{"formula": "[Ni(OH)4]2− in water", "case": "distorted tetrahedral, triplet", "xc": "ωB97M-V/SMD//B3LYP-D4 with no outer waters", "smallest Wiberg bond order among the Ni–OH bonds": 0.25, "largest Ni–O(hydroxo) Wiberg bond index": 0.29}
{"formula": "uncharged aqueous species [Ni(OH)2(H2O)4]", "case": "octahedral, triplet", "xc": "ωB97M-V/SMD//B3LYP-D4 with no outer waters", "smallest Wiberg bond order among the Ni–OH bonds": 0.23, "largest Ni–O(hydroxo) Wiberg bond index": 0.26, "minimum Ni–water Wiberg bond order": 0.12, "maximum Ni–OH₂ Wiberg bond index": 0.14}